First-principles data

(NO2)AsF6 [C2/m] by r2SCAN+rVV10 → As 4s electron count per atom (filled states) 0.6, arsenic 4s band centre (filled states only, valence band top at zero) -8.27 eV, As 4p electron count per atom (filled states) 0.9, arsenic 4p band centre (filled states only, valence band top at zero) -4.56 eV, N 2p electron count per atom (filled states) 2.2, nitrogen 2p band centre (filled states only, valence band top at zero) -9.54 eV
CsHgAsS₃ [No. 14] by r2SCAN+rVV10 → Cs 5p electron count per atom (filled states) 6.0, cesium 5p band centre (filled states only, valence band top at zero) -7.64 eV, Hg 5d electron count per atom (filled states) 9.9, mercury 5d band centre (filled states only, valence band top at zero) -6.17 eV, As 4s electron count per atom (filled states) 1.7, arsenic 4s band centre (filled states only, valence band top at zero) -10.33 eV
Zr₄NbAl₃ [No. 123] by r2SCAN → Zr 4d electron count per atom (filled states) 3.1, occupied Zr 4d band centre relative to EF -1.83 eV, Nb 4d electron count per atom (filled states) 4.4, occupied Nb 4d band centre relative to EF -1.43 eV, Al 3p electron count per atom (filled states) 2.3, occupied Al 3p band centre relative to EF -2.51 eV
MnRuP [P21/c] by r2SCAN → Mn 3d electron count per atom (filled states) 5.7, occupied Mn 3d band centre relative to EF -2.66 eV, Ru 4d electron count per atom (filled states) 7.3, occupied Ru 4d band centre relative to EF -2.78 eV, P 3p electron count per atom (filled states) 3.6, occupied P 3p band centre relative to EF -5.57 eV
Gd₆WO₁₂ [No. 148] by r2SCAN → O 2p electron count per atom (filled states) 4.9, oxygen 2p band centre (filled states only, valence band top at zero) -1.98 eV
Sc₆Ru₇Ga₁₆ [No. 225] by r2SCAN → Sc 3d electron count per atom (filled states) 1.9, occupied Sc 3d band centre relative to EF -2.01 eV, Ru 4d electron count per atom (filled states) 7.5, occupied Ru 4d band centre relative to EF -2.26 eV, Ga 4s electron count per atom (filled states) 1.0, occupied Ga 4s band centre relative to EF -7.06 eV
WMo₂O₆ [No. 136] by r2SCAN+U → W 5d electron count per atom (filled states) 3.0, tungsten 5d band centre (filled states only, valence band top at zero) -5.85 eV, Mo 4d electron count per atom (filled states) 4.0, molybdenum 4d band centre (filled states only, valence band top at zero) -2.83 eV, O 2p electron count per atom (filled states) 4.9, oxygen 2p band centre (filled states only, valence band top at zero) -4.31 eV
ScZr₂Ir₄Zn [No. 166] by r2SCAN → Sc 3d electron count per atom (filled states) 1.8, occupied Sc 3d band centre relative to EF -3.46 eV, Zr 4d electron count per atom (filled states) 3.0, occupied Zr 4d band centre relative to EF -3.68 eV, Ir 5d electron count per atom (filled states) 8.1, occupied Ir 5d band centre relative to EF -3.41 eV
CaPt₂Al₂ [No. 139] by r2SCAN → Pt 5d electron count per atom (filled states) 9.2, occupied Pt 5d band centre relative to EF -3.93 eV, Al 3p electron count per atom (filled states) 2.2, occupied Al 3p band centre relative to EF -4.05 eV
Hf₂AgZn₃ [No. 69] by r2SCAN → Hf 5d electron count per atom (filled states) 3.5, occupied Hf 5d band centre relative to EF -2.09 eV, Ag 4d electron count per atom (filled states) 9.7, occupied Ag 4d band centre relative to EF -5.53 eV, Zn 3d electron count per atom (filled states) 9.9, occupied Zn 3d band centre relative to EF -7.39 eV
Sc₂InSn [No. 123] by r2SCAN → Sn 5s electron count per atom (filled states) 1.4, occupied Sn 5s band centre relative to EF -7.88 eV, Sn 5p electron count per atom (filled states) 3.0, occupied Sn 5p band centre relative to EF -3.02 eV
Mg₃TcH₇ [No. 194] by r2SCAN → Tc 4d electron count per atom (filled states) 7.0, technetium 4d band centre (filled states only, valence band top at zero) -1.30 eV, H 1s electron count per atom (filled states) 1.4, hydrogen 1s band centre (filled states only, valence band top at zero) -3.79 eV
SrCaRhP [No. 38] by r2SCAN → Rh 4d electron count per atom (filled states) 8.9, occupied Rh 4d band centre relative to EF -2.23 eV, P 3p electron count per atom (filled states) 4.4, occupied P 3p band centre relative to EF -3.32 eV
NaSrCeBr₆ [No. 163] by r2SCAN+U → Ce 5d electron count per atom (filled states) 1.6, Ce 4f electron count per atom (filled states) 1.2, cerium 4f band centre (filled states only, valence band top at zero) -0.12 eV, Br 4p electron count per atom (filled states) 5.6, bromine 4p band centre (filled states only, valence band top at zero) -2.23 eV
Cd₂GeS₄ [No. 121] by r2SCAN+rVV10 → Cd 4d electron count per atom (filled states) 10, cadmium 4d band centre (filled states only, valence band top at zero) -7.47 eV, Ge 4s electron count per atom (filled states) 1.2, germanium 4s band centre (filled states only, valence band top at zero) -9.93 eV, Ge 4p electron count per atom (filled states) 2.2, S 3p electron count per atom (filled states) 4.9
NaZn13-type LaCu₁₃ by r2SCAN → La 5d electron count per atom (filled states) 2.3, occupied La 5d band centre relative to EF -2.81 eV, La 4f electron count per atom (filled states) 0.2, occupied La 4f band centre relative to EF -2.10 eV, Cu 3d electron count per atom (filled states) 9.8, occupied Cu 3d band centre relative to EF -3.13 eV
ScAuGa2 [P4/mmm] by r2SCAN → Ga 4p electron count per atom (filled states) 2.2, occupied Ga 4p band centre relative to EF -3.51 eV
La₂RuAgC [No. 123] by r2SCAN → La 5d electron count per atom (filled states) 2.1, occupied La 5d band centre relative to EF -2.08 eV, La 4f electron count per atom (filled states) 0.2, occupied La 4f band centre relative to EF -1.74 eV, Ru 4d electron count per atom (filled states) 7.1, occupied Ru 4d band centre relative to EF -2.11 eV
La₄Ag₃In₂ [No. 12] by r2SCAN → In 5s electron count per atom (filled states) 1.2, occupied In 5s band centre relative to EF -5.39 eV, In 5p electron count per atom (filled states) 2.3, occupied In 5p band centre relative to EF -1.45 eV
Ca2Pt4Zn3Ga [P-4m2] by r2SCAN → Pt 5d electron count per atom (filled states) 9.3, occupied Pt 5d band centre relative to EF -3.28 eV, Zn 3d electron count per atom (filled states) 10, occupied Zn 3d band centre relative to EF -7.29 eV, Ga 4s electron count per atom (filled states) 1.5, occupied Ga 4s band centre relative to EF -6.68 eV
Sr4Mg3Ag [P4/mmm] by r2SCAN → Ag 4d electron count per atom (filled states) 9.9, occupied Ag 4d band centre relative to EF -4.73 eV
Cs₂Ni₂PdS₄ [No. 69] by r2SCAN+rVV10 → Cs 5p electron count per atom (filled states) 6.0, cesium 5p band centre (filled states only, valence band top at zero) -8.76 eV, Ni 3d electron count per atom (filled states) 8.7, nickel 3d band centre (filled states only, valence band top at zero) -1.36 eV, Pd 4d electron count per atom (filled states) 8.9, palladium 4d band centre (filled states only, valence band top at zero) -2.80 eV
C14H40N12O12Pt2 [P-1] by r2SCAN+rVV10 → Pt 5d electron count per atom (filled states) 8.6, platinum 5d band centre (filled states only, valence band top at zero) -1.01 eV, C 2p electron count per atom (filled states) 2.9, carbon 2p band centre (filled states only, valence band top at zero) -5.06 eV, O 2p electron count per atom (filled states) 4.5, oxygen 2p band centre (filled states only, valence band top at zero) -3.18 eV
Ba₃Zn₂Ga₃ [No. 63] by r2SCAN → Ba 5p electron count per atom (filled states) 6.0, occupied Ba 5p band centre relative to EF -14.01 eV, Zn 3d electron count per atom (filled states) 10, occupied Zn 3d band centre relative to EF -7.25 eV, Ga 4s electron count per atom (filled states) 1.6, occupied Ga 4s band centre relative to EF -5.68 eV